Within DFT (r2SCAN), interstitial Ge at the perfect 60° dislocation in elemental silicon (Si) [Fd-3m, no. 227] (Burgers vector 1/2⟨110⟩, line along ⟨110⟩, glide plane (111), core structure: glide set, with a 5/7 ring and its core atoms paired along the line, one defect per 15.4 Å of line) (remark: this method missed its lab check) is found to have a defect–dislocation interaction energy at defect charge q = 0, with attraction counted as positive of 2.52 eV.
Interstitial C at the C core of the Frank partial of vacancy type in carborundum (SiC) [P63mc, no. 186] (4H polytype, b = 1/4[0001], line direction ⟨11-20⟩, fault plane (0001), lowest-energy core found, one defect every 12.3 Å along the line) was studied in DFT (r2SCAN) (remark: this method missed its lab check in Si; the core shifts or is rebuilt, so it depends on the defects' spacing; may include the metastable core's own relaxation), where its defect–dislocation binding energy at EF = EV + 0.57 eV, positive for attraction equals 4.86 eV and its defect–dislocation binding energy at EF = EV + 1.74 eV, positive for attraction equals 5.14 eV.
Sb_As at the Ga core of the 90° Shockley partial dislocation in gallium monoarsenide (GaAs) [F-43m, no. 216] (Burgers vector 1/6⟨112⟩, line along ⟨110⟩, glide plane (111), core structure: glide set, with the double-period reconstruction, one defect per 16.0 Å of line) was studied in dielectric-dependent r2SCAN hybrid on r2SCAN geometries (remark: the same calculation in r2SCAN missed its lab check in Si), where its defect–dislocation interaction energy at defect charge q = 0, with attraction counted as positive equals 0.43 eV.
Cu_i at the In core of the full 60° dislocation in indium monophosphide (InP) [F-43m, no. 216] (Burgers vector 1/2⟨110⟩, line along ⟨110⟩, glide plane (111), core structure: glide set, with a 5/7 ring and a single period, one defect per 16.7 Å of line) was studied in HSE06 on r2SCAN geometries (remark: the same calculation in r2SCAN missed its lab check in Si; includes the potential of a charged line, which depends on the cell), where its defect–dislocation binding energy at EF = EV + 0.24 eV, positive for attraction equals 0.08 eV and its defect–dislocation binding energy at EF = EV + 1.2 eV, positive for attraction equals 0.50 eV.